Calculated properties

amorphous InGaZnO4 of low density (5.53 g/cm³), O atom (bonded to 3 Ga; 2.89 Å from the defect) at an O vacancy holding one H (charge +1; as H on metal; the missing O was bonded to 3 In and 1 Ga; nearest metals Ga at 1.9 Å, In at 2.5 Å, In at 2.5 Å, In at 2.6 Å and Ga at 3.3 Å)
functional: HSE06 on r2SCAN geometries
remark: such values missed their lab check; a learned potential made the glass
quadrupole coupling C_Q of ¹⁷O: 6.21 MHz

zinc-blende SiC, point defect Li<sub>C</sub>, q = +3, Li relaxed off-site to a vacancy–interstitial-like geometry, no electron–phonon scattering, defect density 1e20 cm⁻³
functional: HSE06 (partly with r2SCAN force constants) + T-matrix and Boltzmann transport
remark: the same calculation in r2SCAN missed its lab check on dopants that give free carriers; the defect's scattering is probably a little low; may not be converged in the phonon mesh; from a small supercell, whose images affect the defect strongly
lattice thermal conductivity at 200 K: 311 W/(m K)
lattice thermal conductivity at 400 K: 170 W/(m K)
lattice thermal conductivity at 600 K: 122 W/(m K)

ZB InAs, point defect Y<sub>In</sub>, BTE-RTA at 300 K, neutral defect density of 1e20 cm^-3
functional: r2SCAN + T-matrix and Boltzmann transport
remark: this method missed its lab check; the host's gap nearly or wholly closes in this functional
phonon frequency (below which 50% of the heat is carried): 0.96 THz
phonon mean free path (below which 50% of the heat is carried): 250 nm

Cl⁻ production by DEA to gas-phase MoO<sub>2</sub>Cl(OH) with MoO<sub>2</sub>(OH) as the neutral fragment
functional: r2SCAN-D4//ωB97X-D3(BJ)
remark: not checked against measurements
thermochemical threshold energy at 0 K: 0.87 eV

AlCl3 on fluorinated rutile SnO2(110) (4.7 terminal F and 4.7 bridging F per nm²), adsorbed without dissociation, 0.78/nm²
functional: RPBE-D3//r2SCAN+rVV10
remark: not checked against measurements; the gap nearly closes, so it's sensitive to the cell and method; depends on the slab's thickness; at best metastable, as a reacted form is lower in r2SCAN+rVV10
adsorption energy (against half a free Al2Cl6 molecule): -0.42 eV

wurtzite ZnO, point defect N<sub>O</sub>, charge 0, spin 1/2, about Cs symmetry, nucleus: Zn with 1 N at 1.96 Å and 3 O at 1.97 to 1.99 Å, 1.96 Å from the atom with the most spin
functional: HSE06
remark: its structure isn't quite that of the measured centre
quadrupole coupling eQVzz/h of ⁶⁷Zn: -8.39 MHz
field-gradient asymmetry η: 0.06
net spin on the atom (in its Voronoi cell): 0.022 electrons
net s spin on the atom (in its PAW sphere): -0.003 electrons
net p spin on the atom (in its PAW sphere): 0.003 electrons
net d spin on the atom (in its PAW sphere): 0.023 electrons

α-cristobalite SiO<sub>2</sub>(101) with 4.9 single Si-OH groups per nm², reaction O-WF5* + SiH4 → O-WHF4* + SiH3F (ligand swap with a co-reactant; following O-H* + WF6 → O-WF5* + HF; the grafted W is bonded to one O of the surface), periodic surface cell, 1.63 nm²
functional: r2SCAN+rVV10
W-H distance at the transition state (a bond that the reaction forms): 1.87 Å
Si-F distance at the transition state (a bond that the reaction forms): 1.96 Å
H-Si distance at the transition state (a bond that the reaction breaks): 1.62 Å
W-F distance at the transition state (a bond that the reaction breaks): 2.04 Å
lower bound on the transition state's imaginary frequency: 193 cm-1

β-Si<sub>3</sub>N<sub>4</sub>, point defect Ta<sub>i</sub>, charge +3, spin 1, about S6 symmetry, nucleus: Si with 4 N at 1.71 to 1.80 Å, 3.48 Å from the atom with the most spin, mean of 6 alike
functional: DD-PBE0 on HSE06 geometries
net spin on the atom (in its Voronoi cell): 0.005 electrons

O-site vacancy near the SiO<sub>2</sub> (nitrided)/SiC (4H, polar faces) interface, 0.4 Å into the amorphous SiO2 from interface 1, the Si face, (0001), of 4H-SiC against nitrided SiO2, total charge 0, reaction: Si-Si + H2 → Si-H + H-Si
functional: HISS
remark: one path at one site in one model; may include a change elsewhere in the stack; not checked against measurements
energy of the initial state relative to the neutral site alone and H2 in the gas: 0.05 eV
energy of the transition state relative to the neutral site alone and H2 in the gas: 2.02 eV
energy of the final state relative to the neutral site alone and H2 in the gas: -0.43 eV

CH<sub>3</sub>CH<sub>2</sub>OH(ads) → CH<sub>3</sub>CH<sub>2</sub>O(ads) + H(ads) on the Mo(110) surface
functional: RPBE//rev-vdW-DF2
activation barrier from the adsorbed reactant: 0.29 eV
energy of the transition state relative to the gas-phase reactant: 0.15 eV

corundum (Al<sub>2</sub>O<sub>3</sub>), point defect K<sub>Al</sub>, off-centre K configuration, q = -2, n<sub>def</sub> = 1 × 10^20 cm^-3, phonon–electron scattering omitted
functional: PBEsol (partly with r2SCAN force constants) + T-matrix and Boltzmann transport
remark: the same calculation in r2SCAN missed its lab check on dopants that give free carriers; the defect's scattering is probably a little low
mean phonon-defect scattering rate (2 THz): 1.2 ns⁻¹
mean phonon-defect scattering rate (3 THz): 7.4 ns⁻¹
mean phonon-defect scattering rate (4 THz): 80 ns⁻¹
mean phonon-defect scattering rate (6 THz): 190 ns⁻¹
mean phonon-defect scattering rate (8 THz): 170 ns⁻¹
mean phonon-defect scattering rate (12 THz): 230 ns⁻¹

CoCl<sub>2</sub>(10-14), reaction Co* + 2 Cl* + THF(g) → Co vacancy + CoCl2(THF)(g) at a top Co atom (originally bonded to 5 Cl), 1.49 nm^2 surface supercell
functional: r2SCAN+rVV10
remark: not checked against measurements
overall reaction energy per atom removed: 1.80 eV